Na2TaNbO6 [R3]; GGA-PBE (remark: doubtful); reciprocal of the direction-averaged inverse hole effective mass 4.259 m0
Na₃Li₅O₄ [P4̄3m]; MACE-MPA-0 (machine-learned potential); V/N 10.9 Å3/atom
LaBiFe₂O₆ [R3], Ni_{Fe} defect (site 2 of 2), site fraction 1/6; GGA-PBE; net μ_spin per cell 2.005 μ_B; largest atomic spin magnetic moment 3.688 μ_B
InGa₃O₆ [R3]; PBE0@PBE; theoretical electronic band gap 4.13 eV [expt.: (In0.25Ga0.75)2O3 (alloy): band gap = 4.55 eV (PLD film)]
NiAs-type chromium monotelluride, (112̄0) slab, 8.2 Å slab; GGA-PBE; DOS within ~0.4 eV of EF 0.513 states/eV per atom; spin polarization near the Fermi level 66.81 %; largest atomic spin magnetic moment 3.462 μ_B
ThPd₄Al₈ [C2/m]; GGA-PBEsol; DOS within ~0.4 eV of EF 0.342 states/eV per atom
WZrMo2Se8 [Pmm2]; rev-vdW-DF2; V/N 21.4 Å3/atom
NbMo₂SnS₈ [P6̄m2], neutral v_{Mo} defect, 36-atom host supercell; PBE+D3(BJ); DOS within ~0.4 eV of EF 0.385 states/eV per atom